DFT results

According to PBE+D3(BJ), WMoTe2Se2 in Pm has a computed electronic band gap of 0.68 eV.